Calculated properties

We ran r2SCAN+U on SrNi2V2O8 [#110] and found that its first-order pressure coefficient of the electronic gap is -22.2 meV/GPa, its calculated dE_g/d ln V is 2.20 eV, its calculated volume deformation potential of the minimum direct band gap is 2.19 eV, its logarithmic derivative of the magnetic moment with respect to volume is 0.10 and its bulk modulus (K) is 99.2 GPa.